Calculated properties

When the ligand transfer O* + TaF5 → O-TaF4* + F*, which hands F to a top Zn atom (originally bonded to 3 O) on bare (10-10) surface of wurtzite ZnO (1.34 nm² surface cell) is calculated with r2SCAN+rVV10 (remark: not checked against measurements; a higher saddle may lie on the way; the saddle may be that of another motion), the barrier height measured from the adsorbed state is 1.00 eV, the energy of the TS referenced to the separated reactants is -2.13 eV and the activation energy of the reverse reaction is 0.02 eV.
When a V_O-Al_Si pair in low quartz (SiO2) (total spin moment of 1 μB in the 0 charge state and 0 μB in the -1 charge state) is calculated with r²SCAN (remark: one charge is never the lowest (negative U)), the mass-weighted displacement ΔQ between charge states 0 and -1 is 2.84 amu^½ Å and the peak atomic displacement for the 0/-1 charge-state pair is 0.39 Å.
We ran ωB97X-D3(BJ) on the transition state of the gas-phase protolysis Ti(CH3CH(CH3)O)4 + HI → Ti(CH3CH(CH3)O)3I + CH3CH(CH3)OH (singlet path) and found that its interatomic distance R(Ti-O) of the cleaving bond is 1.86 Å, its breaking-bond Ti-O MBO is 0.73, its interatomic distance R(H-I) of the cleaving bond is 1.70 Å, its breaking-bond H-I MBO is 0.83, its incipient Ti–I bond distance is 4.21 Å and its BO_Mayer(Ti–I) of the forming bond is 0.05.
We ran HISS on a Ge_Si-Ge_Si pair in β-Si3N4 (total spin moment of 0 μB in the 0 charge state and 1 μB in the -1 charge state) (remark: one charge is never the lowest (negative U); the pair isn't bound at some charges; from an extrapolated curve; such values missed their lab check) and found that its Franck–Condon shift d_FC in charge state -1, from the geometry of charge state 0 is 1.59 eV and its dimensionless Huang–Rhys coupling constant S for the defect relaxing in charge state -1 from its charge 0 geometry is 34.